First-principles data

| Crystal | Case | Method | Remark | Minimum segregation energy over all sites, relative to a substitutional site in bulk Mo (negative if bound) [eV] |
|---|---|---|---|---|
| Al-doped Σ9 (114)[1-10] symmetric tilt grain boundary in bcc Mo | solute coverage of one atom per 0.84 nm² | RPBE | the same calculation in r2SCAN missed its lab check | -0.36 |